Calculated properties

product adduct in the gas-phase ligand-exchange reaction of Al(CH₃)₂Cl with SnCl₄ to give Al(CH₃)Cl₂ and Sn(CH₃)Cl₃, multiplicity: singlet by ωB97X-D3(BJ) => r_Sn–C (bond formed during the reaction) 2.09 Å, tin-carbon bond order from Mayer analysis for the bond that the reaction forms 1.11
transition structure for the gas-phase insertion reaction between Sn(CH₃)₄ and SiHCl to give Sn(SiHClCH₃)(CH₃)₃, singlet reaction channel by ωB97X-D3(BJ) => breaking Sn–C bond length 2.38 Å, bond order (Mayer) of the Sn–C bond undergoing cleavage 0.54, length of the developing tin–silicon bond 2.71 Å, MBO of the forming Sn–Si bond 0.48, length of the developing silicon–carbon bond 2.33 Å, MBO of the forming Si–C bond 0.58
the gas-phase protolysis Sn(CH3)3(OH) + H2O → Sn(CH3)2(OH)2 + CH4 by ωB97X-D3(BJ) => length of the reacting Sn–C bond in the first reactant 2.13 Å, MBO(Sn–C) for the reacting bond in the first reactant 1.02, Hirshfeld partial charge on the Sn atom of the first reactant 0.59 e, second reactant's reacting H–O bond length 0.96 Å, Mayer bond order (MBO) of the reactive H–O bond in the second reactant 1.00